Simulation summary

rhombohedral Zn2SSe(11-20) slab (R3m), 5.8 Å thick film by DFT-PBEsol => surface energy σ 0.48 J/m2
TiGeSi (C2/c), (001) surface, 8.6 Å film by PET-OMAD-S (machine-learned potential) => surface energy σ 1.79 J/m2
orthorhombic perovskite RuCaO3(100) slab, 11.1 Å thick film by MACE-MPA-0 (machine-learned potential) => surface energy σ 1.16 J/m2
GeSiO4 (Cmmm), (010) surface, 12.4 Å film by MACE-MPA-0 (machine-learned potential) => surface energy σ 0.96 J/m2
monoclinic SnGeO4(010) slab (P21/c), 9.4 Å thick film by MACE-MPA-0 (machine-learned potential) => surface energy σ 0.96 J/m2
monoclinic cadmium mercury zinc sulfide CdHgZn2S4(010) slab (Cm), 9.9 Å thick film by DFT-PBE (remark: doubtful: it includes the strain energy of another functional's geometry) => surface energy σ 0.30 J/m2
MgPbS2 (Pmmn), (010) surface, 17.1 Å film by DFT-PBE (remark: doubtful: it includes the strain energy of another functional's geometry) => surface energy σ 0.12 J/m2
cubic ZnTe(110) slab, 17.2 Å thick film by DFT-PBE (remark: doubtful: it includes the strain energy of another functional's geometry) => surface energy σ 0.23 J/m2 [expt.: surface energy = 0.56 J/m² ((110) face, fracture energy, fracture experiments)]
orthorhombic nickel gallium arsenide Ni2GaAs(100) slab (Pmn21), 3.5 Å thick film by DFT-PBE => surface energy σ 1.00 J/m2
hexagonal hafnium titanium nitride HfTiN2(11-20) slab (P-6m2), 6.1 Å thick film by SevenNet-0 (machine-learned potential) => surface energy σ 2.23 J/m2
rhombohedral AlInPSb(11-20) slab (R3m), 4.3 Å thick film by PW91 (remark: doubtful: it includes the strain energy of another functional's geometry) => surface energy σ 0.47 J/m2
orthorhombic ZrSi3O8(100) slab (Cmmm), 9.1 Å thick film by DFT-PBEsol => surface energy σ 1.18 J/m2